Ba4Co2Se4I5 in I4/m by r2SCAN+rVV10 => formation enthalpy -1.62 eV per atom